crystal	method	remark	result
Co(0001) deposited on BaWO<sub>4</sub>(001) (scheelite type)	r²SCAN+rVV10	this method failed a lab check: a work of adhesion's change between two substrates	work of interfacial separation per unit area 0.69 J/m2; work of adhesion W<sub>ad</sub> (at most 2γ_metal) 0.69 J/m2; contact angle θ 137 deg
P-1 HfZrO4(001) [baddeleyite (001)] on Pbca HfO2(010)	r²SCAN+rVV10	-	interface separation energy 3.40 J/m2; shortest interatomic distance across the interface 2.03 Å; interfacial dipole shift 0.19 eV
Fm-3m PbSe(100) on Pa-3 RuTe2(100)	r²SCAN+rVV10	-	interface separation energy 0.85 J/m2; shortest interatomic distance across the interface 2.61 Å; interfacial dipole shift -0.84 eV
trigonal SiTe<sub>2</sub>(0001) on hexagonal Ta<sub>4</sub>AlC<sub>3</sub>(0001)	r²SCAN+rVV10	-	interface separation energy 2.65 J/m2; shortest interatomic distance across the interface 2.68 Å; contact potential difference 0.00 eV